## non-crystalline In-Zn oxide of metal composition In:Zn = 1:3, O atom (bonded to 1 In and 3 Zn; 2.28 Å from the defect) at an O vacancy (charge +2; the missing O was bonded to 4 Zn; nearest metals Zn at 1.5 Å, Zn at 1.9 Å, Zn at 2.8 Å, Zn at 2.9 Å and Zn at 3.0 Å)
LAK on r²SCAN geometries results
remark: such values missed their lab check; a learned potential made the glass; includes a lasting rearrangement of the glass; the sign means little, as η is near 1
quadrupole coupling C_Q of ¹⁷O: -3.43 MHz

## non-crystalline In-Ga oxide of metal composition In:Ga = 2:1, O atom (bonded to 2 In and 2 Ga; 3.04 Å from the defect) at interstitial H (charge +1; as a hydroxyl; nearest metals In at 2.4 Å, In at 2.4 Å, In at 2.7 Å, Ga at 2.7 Å and Ga at 2.9 Å)
HSE06 on r²SCAN geometries results
remark: such values missed their lab check; a learned potential made the glass; the sign means little, as η is near 1
quadrupole coupling C_Q of ¹⁷O: -2.46 MHz

## amorphous In-Ga oxide (In:Ga = 1:5), O atom (bonded to 3 Ga; 3.68 Å from the defect) at an O vacancy holding one H (charge +1; as H on metal; the missing O was bonded to 3 Ga; nearest metals Ga at 1.7 Å, Ga at 2.1 Å, Ga at 2.2 Å, Ga at 3.4 Å and Ga at 3.6 Å)
LAK on r²SCAN geometries results
remark: such values missed their lab check; a learned potential made the glass; the structure isn't a minimum in HSE06
quadrupole coupling C_Q of ¹⁷O: 4.86 MHz

## amorphous In-Ga-Zn-O (In:Ga:Zn = 3:2:1), O atom (bonded to 2 In, 1 Ga and 1 Zn; 3.54 Å from the defect) at an O vacancy (charge 0; the missing O was bonded to 2 In, 1 Ga and 1 Zn; nearest metals In at 1.7 Å, Ga at 1.8 Å, Zn at 2.2 Å, In at 2.4 Å and In at 3.4 Å)
DFT (r2SCAN) results
remark: such values missed their lab check; a learned potential made the glass
quadrupole coupling C_Q of ¹⁷O: 2.67 MHz
field-gradient asymmetry η: 0.18